Calculated properties

r2SCAN+rVV10 run on monoclinic C6H2O2Br4 (space group P2_1/c) finished: mean Bader charge (C) = 0.20 e, mean Bader charge (H) = 0.63 e, mean Bader charge (O) = -1.21 e, mean Bader charge (Br) = -0.02 e
r2SCAN+rVV10 run on monoclinic sodium samarium terbium selenide Na2SmTbSe4 (space group P2/m) finished: energy of formation = -1.99 eV per atom